Task: estimate the LAK result for SeTeZn2 (space group R3m, #160).
Answer: hole eff. mass (directional harmonic avg.) 0.265 m₀

Q: What does DFT (PBE) give for Na2NbO6Ta (space group C2, #5)?
A: The hole eff. mass (directional harmonic avg.) is 2.442 m₀.

Q: What does GLLB-SC give for Be2MgO5Zn2 (space group Cm, #8) ((001) plane strained biaxially by +3%) (remark: doubtful)?
A: The hole eff. mass (directional harmonic avg.) is 2.079 m₀.

Q: What does optB88-vdW give for AlCl4Cu (space group P2/m, #10) (remark: doubtful)?
A: The hole eff. mass (directional harmonic avg.) is 4.787 m₀.

Task: estimate the DFT (PBE) result for I6K3Mo (space group Fm-3m, #225) (keeping the K3MoBr6 lattice).
Answer: hole eff. mass (directional harmonic avg.) 1.590 m₀ and largest single-site spin moment (m_max) 2.085 μB

Q: What does MS2 give for Cd6ZnSeTe6 (space group Cm)?
A: The hole eff. mass (directional harmonic avg.) is 0.190 m₀.

Q: What does vdW-DF-cx give for Cu2InAlO4 (space group C2/m) (remark: doubtful)?
A: The hole eff. mass (directional harmonic avg.) is 3.211 m₀.

Task: estimate the DFT (PBE) result for GeSiO4 (space group C2221).
Answer: hole eff. mass (directional harmonic avg.) 2.641 m₀ and frequency of the highest optical mode at Γ in the computed cell 1078 1/cm

Task: estimate the DFT-LDA result for K2NbO6Ta (space group P4/mmm, #123) (+3.6% shear, axes [001] and [100]) (remark: doubtful).
Answer: hole eff. mass (directional harmonic avg.) 1.413 m₀

Q: What does r2SCAN meta-GGA give for AlIn3P4 (space group P-43m, #215) (ε_biax = +2.4% in the (001) plane, all other strains zero)?
A: The hole eff. mass (directional harmonic avg.) is 0.227 m₀, the E_strained − E_unstrained is 13.58 meV per atom and the mean biaxial stress (tension positive) is 3.542 GPa.

Task: estimate the PBEsol+D3(BJ) result for O4SiSn (space group C2, #5) (external pressure of 3 GPa) (remark: doubtful).
Answer: hole eff. mass (directional harmonic avg.) 5.876 m₀

Q: What does GLLB-SC give for AlGa2O6Sc (space group R3, #146) (-2.4% axial strain in the [0001] direction)?
A: The hole eff. mass (directional harmonic avg.) is 1.309 m₀.

Q: What does DFT-LDA give for CsI6RbTe (space group F-43m, #216) (+1.5% axial strain in the [001] direction) (remark: doubtful)?
A: The hole eff. mass (directional harmonic avg.) is 0.677 m₀.

Q: What does DFT (PBEsol) give for LiNbO3 (space group C2/m, #12)?
A: The hole eff. mass (directional harmonic avg.) is 1.484 m₀.

Q: What does DFT (PBE) give for Al3As2P (space group Imm2, #44) (-1.5% axial strain in the [010] direction)?
A: The hole eff. mass (directional harmonic avg.) is 0.270 m₀, the E_strained − E_unstrained is 1.737 meV per atom and the uniaxial tensile stress (negative in compression) is -1.667 GPa.

Q: What does vdW-DF2 give for HfO4Zr (space group Pmmn, #59) (+4.5% shear, axes [100] and [001]) (remark: doubtful)?
A: The hole eff. mass (directional harmonic avg.) is 1.661 m₀.

Q: What does r2SCAN meta-GGA give for KInP2S7 (space group C2) (+3% biaxial strain in the (010) plane, other dimensions held)?
A: The hole eff. mass (directional harmonic avg.) is 1.563 m₀, the E_strained − E_unstrained is 6.477 meV per atom and the mean biaxial stress (tension positive) is 1.264 GPa.

Q: What does DFT-LDA give for Al5BN5P (space group P3m1, #156)?
A: The hole eff. mass (directional harmonic avg.) is 0.398 m₀.

Q: What does r2SCAN+rVV10 give for AlGa3N4 (space group Cm, #8)?
A: The hole eff. mass (directional harmonic avg.) is 0.516 m₀.

Q: What does r2SCAN meta-GGA give for LiNaS2 (space group P63/mmc, #194) (ε_biax = +2.25% in the (0001) plane, all other strains zero)?
A: The hole eff. mass (directional harmonic avg.) is 0.861 m₀, the E_strained − E_unstrained is 5.275 meV per atom and the mean biaxial stress (tension positive) is 1.862 GPa.

Q: What does rev-vdW-DF2 give for Mo3SeTe7W (space group P3m1, #156) ((0001) plane strained biaxially by +0.75%)?
A: The hole eff. mass (directional harmonic avg.) is 1.203 m₀.

Task: estimate the GLLB-SC result for PbZnSSe (space group R3m).
Answer: hole eff. mass (directional harmonic avg.) 1.281 m₀

Task: estimate the WC result for Cu2InO4Sc (space group C2/m, #12) (remark: doubtful).
Answer: hole eff. mass (directional harmonic avg.) 3.277 m₀

Q: What does DFT (PBEsol) give for AgAlO8Pt3 (space group R3m, #160) (remark: doubtful)?
A: The hole eff. mass (directional harmonic avg.) is 7.486 m₀.